DFT results

We ran DFT-PBEsol on monoclinic HfO2 (-111) twin boundary, N on O site (charge state q = -1, one solute per 1.32 nm² of boundary) (remark: not checked against measurements; no finite-size charge correction; the two grains differ in potential) and found that its segregation energy from a substitutional site in bulk HfO2 (negative if bound) (most stable site) is -0.11 eV.